DFT results

| compound | system | method | remark | vertical level above valence band of amorphous InGa3Zn2O8 (charge 0 to -1) [eV] | relaxation energy after the vertical transition (charge 0 to -1) [eV] | vertical level above valence band of amorphous InGa3Zn2O8 (charge -1 to 0) [eV] | relaxation energy after the vertical transition (charge -1 to 0) [eV] | mass-weighted displacement ΔQ between the charge states (0/-1) [amu^½ Å] |
|---|---|---|---|---|---|---|---|---|
| hydrogen interstitial close to the amorphous Al$_{2}$O$_{3}$/amorphous InGa$_{3}$Zn$_{2}$O$_{8}$ interface | within amorphous InGa$_{3}$Zn$_{2}$O$_{8}$, 0.6 Å off interface 1, attached to 1 O in charge state q = +1, to 1 Zn in charge state q = -1 | HSE | one site in one model; a metastable level; this method missed its lab check | 3.07 | 1.45 | 0.51 | 1.11 | 4.1 |